Calculated properties

Calculations on MnCuTe2 (space group P4/mmm) with DFT (PBEsol) yield a formation energy of 0.0 eV per atom. With GW (G₀W₀@LDA), we obtain for B3 MgS (+0.75% uniaxial deformation along [111]) a calculated smallest direct gap of 5.012 eV. Calculations on LaYAl2O6 (space group R32) (+1% biaxial strain in the (0001) plane) with DFT (PBE) yield a hole mass (harmonic mean over directions) of 0.989 m_e, an energy relative to the unstrained cell of 2.702 meV/atom and a mean in-plane stress, positive in tension of 4.272 GPa. Calculations on ordered InTe0.5S0.5 (space group R-3m) with DFT (PBE) yield a volume of 27 Å³ per atom.